DFT results

With r2SCAN+rVV10, we obtain for a Cl atom (bonded to Si of the surface) of reacted SiCl4 (split into Cl3Si (on Si) and Cl (on Si)) on clean Si(100)-p(2×2) with buckled dimers (coverage 0.85 per nm²) (remark: other products may be lower) a bond length between adsorbate Cl and surface Si of 2.08 Å and a perpendicular height above the outermost heavy atom of the adsorbate-free substrate of 1.6 Å.
Calculations on a Cl atom (bonded to Si of the surface) of reacted SiH2Cl2 (split into ClH2Si (on N and Si) and Cl (on Si)) on pristine β-Si3N4(0001) (coverage 0.67 per nm²) with r2SCAN+rVV10 (remark: the surface is metastable, as it has a lower form; other products may be lower) yield a bond length between adsorbate Cl and surface Si of 2.03 Å and a perpendicular height above the outermost heavy atom of the adsorbate-free substrate of 1.6 Å.